First-principles data

We ran DFT-PBEsol on a (11-20)-oriented rhombohedral As2 In5 N3 surface (No. 166) (3.5 Å film) and found that its electron affinity (EA) is 4.7 eV.